Computed values

With r2SCAN on r2SCAN+rVV10 geometries, we obtain for an O atom (bonded to C and Al, and to Hf of the surface) of intact adsorbed AlMe2(OiPr) on clean monoclinic HfO₂(001) surface (coverage = 0.95/nm2) (remark: the surface is metastable, as it has a lower form; at best metastable, as a reacted form is lower; a bond of the surface opens) a Q_Bader of O (ground state) of -1.32 e, a q_Bader(O) with the core hole (hole charge included) of -0.78 e and a Bader electrons gained by the adsorbate upon core-hole creation (overestimates the charge transfer) of 0.20.